First-principles data

gaseous Cl2⁻, doublet, anion of: chlorine / ωB97X-D3(BJ) / Cl–Cl distance: 2.597 Å